Calculated properties

formula; method; specific interfacial energy [J/m2]
Hf₂Pd/diamond(110) Schottky junction; r²SCAN; 2.58
La2Ni3 on AlN(10-10); r²SCAN; 1.31
TiPt₃/4H-SiC(0001̄) Schottky junction; r²SCAN; 1.00
VPd₂/cadmium telluride (001) Schottky junction; r²SCAN; 0.59
RuGa/Ga₂AsSb(001) Schottky junction; r²SCAN; 0.71
trinickel silicide/silicon(100) Schottky junction, with W segregation; r²SCAN; 0.80
TaRu/AlGaN₂(101̄0) Schottky junction; r²SCAN; 1.26
yttrium dicarbide/cadmium selenide (101̄0) Schottky junction; r²SCAN; 0.16
NiZn/gallium antimonide (110) Schottky junction; r²SCAN; 0.83
chromium monoboride/diamond(100) Schottky junction; r²SCAN; 4.77
Ru on N-terminated diamond(001); r²SCAN; 3.98
HfMo₂/boron phosphide (001) Schottky junction; r²SCAN; 1.15
La₂Ni₃/zinc oxide (101̄0) Schottky junction; r²SCAN; -2.44
NbGa₃/β-Ga₂O₃(001) Schottky junction; r²SCAN; 1.50
Zr₂Rh/boron phosphide (110) Schottky junction; r²SCAN; -0.45
ZrNi2Ga on ZnTe(001); r²SCAN; 0.47
Ta2B on Ge(110); r²SCAN; 1.41
Er₃Si₅/silicon(110) Schottky junction, with C segregation; r²SCAN; 0.67
HfGa₂/silicon(100) Schottky junction; r²SCAN; 1.02
NbIr₃/zinc oxide (101̄0) Schottky junction; r²SCAN; 2.24
MoNi₃/gallium nitride (101̄0) Schottky junction; r²SCAN; 1.83
palladium monosilicide/silicon(111) Schottky junction, with As segregation; r²SCAN; 0.92
Pd₅B₂/diamond(100) Schottky junction; r²SCAN; 4.07
titanium monosilicide/InGaAs₂(001) Schottky junction; r²SCAN; 0.73
gallium/aluminum nitride (101̄0) Schottky junction; r²SCAN; 1.80
HfPt₃/diamond(100) Schottky junction; r²SCAN; 4.51
scandium monosilicide/silicon(100) Schottky junction, with W segregation; r²SCAN; 1.11
dicalcium nitride/aluminum nitride (0001) Schottky junction; r²SCAN; 1.26
VAu₂/6H-SiC(0001) Schottky junction; r²SCAN; 1.14
calcium/N-terminated diamond(110) Schottky junction; r²SCAN; 3.39
copper/4H-SiC(0001) Schottky junction; r²SCAN; 1.86
HfRh₃/c-BN(001) Schottky junction; r²SCAN; 3.82